Calculated properties

crystal, method, crystallographic density D_x [g/cm3], signed distance to the hull of all other phases (positive above) [meV per atom]
double perovskite Ba₂MnMoO₆, r2SCAN+U+rVV10, 6.35, -40